Formula & Symmetry & Case & Theory & Remark & Average electron effective mass [m0] \\
\hline
PtZrTiS$_6$ & - & nanosheet & PBEsol & - & 1.40 \\
InAl$_5$PAs$_5$ & Cm, no. 8 & - & r2SCAN+D4 & doubtful & 0.32 \\
Ti2ZrS6 & P-3m1 & - & r2SCAN+D3(BJ) & - & 0.71 \\
Ge$_2$SSe & Pmn2$_1$, no. 31 & under biaxial strain of -0.5% in the (010) plane & rev-vdW-DF2 & - & 0.28 \\